Calculated properties

AM05 predicts that ordered PtAl0.25Ga0.75Ge in P-43m has a formation enthalpy of -0.5 eV atom⁻¹. DFT (r2SCAN) gives BaHgBiH in P4/nmm a lowest zone-centre optic mode frequency (negative when imaginary) of 27.75 cm-1.